Formula & Space group & Method & CBM effective mass [mₑ] \\
\hline
ordered TiSe$_{0.5}$S$_{2.5}$ & Pm, No. 6 & MVS & 0.80 \\
Al$_4$GaInN$_2$P$_4$ & Cm, No. 8 & DFT (r2SCAN) & 0.20 \\